Computed values

We ran r2SCAN meta-GGA on VCo [Pm-3m] and found that its lattice parameter a is 2.889 Å, its density ρ is 7.568 g cm⁻³ and its mean distance to the closest neighbouring atom is 2.502 Å.

We ran r2SCAN meta-GGA on RbKS5 [Cm, No. 8] (at a pressure of 1.5 GPa) and found that its lattice parameter a is 8.641 Å, its b is 8.528 Å, its cell length c is 6.475 Å, its density ρ is 2.469 g cm⁻³, its mean distance to the closest neighbouring atom is 2.372 Å and its shortest Rb–neighbor distance in the first coordination shell is 3.257 Å.

As measured, ZnO (P63mc) has a = 3.25, c = 5.206 Å (wurtzite, powder, biosynthesised at pH 12, crystallite size about 15 nm, X-ray diffraction) and a density of 5.6 g/cm³ (zincite, synthetic). When wurtzite ZnO [P6_3mc, No. 186] is calculated with r2SCAN meta-GGA, the lattice parameter a is 3.235 Å, the cell length c is 5.211 Å, the density ρ is 5.721 g cm⁻³, the mean distance to the closest neighbouring atom is 1.970 Å and the average distance between O and its 4 nearest neighbours is 1.972 Å.

We ran r2SCAN meta-GGA on Na5BrI4 [I4/mmm, No. 139] and found that its lattice parameter a is 4.512 Å, its cell length c is 31.79 Å, its density ρ is 3.604 g cm⁻³ and its mean distance to the closest neighbouring atom is 3.108 Å.

When MgIn2SeS3 [P1] (+1.2% uniaxial strain along [100]) is calculated with r2SCAN meta-GGA, the lattice parameter a is 5.759 Å, the b is 5.713 Å, the cell length c is 6.884 Å, the density ρ is 3.846 g cm⁻³, the mean distance to the closest neighbouring atom is 2.483 Å and the shortest S–neighbor distance in the first coordination shell is 2.459 Å.

When Si3C [C2/m, No. 12] is calculated with DFT (PBEsol), the lattice parameter a is 12.74 Å, the b is 3.334 Å, the cell length c is 6.086 Å, the density ρ is 2.739 g cm⁻³, the mean distance to the closest neighbouring atom is 1.961 Å and the cell angle beta (conventional cell) is 115.4 degrees.

When PtNi3 [R-3m, No. 166] is calculated with r2SCAN meta-GGA, the lattice parameter a is 2.613 Å, the cell length c is 24.66 Å, the density ρ is 12.68 g cm⁻³, the mean distance to the closest neighbouring atom is 2.495 Å, the shortest Ni–neighbor distance in the first coordination shell is 2.456 Å and the first-shell Ni bond distance (max.) is 2.645 Å.

We ran r2SCAN meta-GGA on Ba3Sn2O7 [Cmmm, No. 65] (-1% (001) biaxial strain) and found that its lattice parameter a is 4.123 Å, its cell length c is 4.083 Å, its density ρ is 6.824 g cm⁻³, its mean distance to the closest neighbouring atom is 2.250 Å, its shortest Ba–neighbor distance in the first coordination shell is 2.820 Å and its first-shell Ba bond distance (max.) is 2.920 Å.